Simulation summary

the Mo/o-HfO2/Mo stack in short circuit ((001)-oriented Pca2_1 film, (110)-oriented metal) (8 cation planes thick, bcc Mo strained to fit the film, abrupt single-domain model, polarization counted from cubic fluorite, with 1 O added for each outermost cation at its top interface, polarized toward the top interface, at the interface that the polarization points away from) was studied in r2SCAN+rVV10 (remark: not checked against measurements), where its 2D density of O(film)···Mo(electrode) close contacts equals 19.1 per nm², its shortest O(film)–Mo(electrode) distance equals 2.07 Å, its average O(film)–Mo(electrode) contact distance equals 2.19 Å, its 2D density of Hf(film)···Mo(electrode) close contacts equals 28.0 per nm², its shortest Hf(film)–Mo(electrode) distance equals 2.93 Å and its average Hf(film)–Mo(electrode) contact distance equals 3.43 Å.
Within r2SCAN+rVV10, the Mo/o-ZrO2/Mo stack in short circuit ((001)-oriented Pca2_1 film, (110)-oriented metal) (10 cation planes thick, bcc Mo strained to fit the film, abrupt single-domain model, polarization counted from cubic fluorite, at the interface that the polarization points toward) (remark: not checked against measurements; the film reconstructed here) is found to have a 2D density of O(film)···Mo(electrode) close contacts of 11.3 per nm², a shortest O(film)–Mo(electrode) distance of 2.08 Å, an average O(film)–Mo(electrode) contact distance of 2.16 Å, a 2D density of Zr(film)···Mo(electrode) close contacts of 27.5 per nm², a shortest Zr(film)–Mo(electrode) distance of 2.79 Å and an average Zr(film)–Mo(electrode) contact distance of 3.23 Å.